| compound | method | stable charge state at midgap Fermi level [e] |
|---|---|---|
| O on Sb's site in free-standing monolayer antimonene (buckled honeycomb) | r2SCAN+rVV10 | 0.00 |
| free-standing 2H-WS₂ monolayer containing Fe_W beside V_S | rev-vdW-DF2 | 0.00 |
| O_Se substitution with a neighbouring V_Se on the far side of free-standing 1L 2H-WSe₂ | rev-vdW-DF2 | 0.00 |
| intralayer interstitial B in free-standing monolayer MoSe₂ (2H phase) | rev-vdW-DF2 | 0.00 |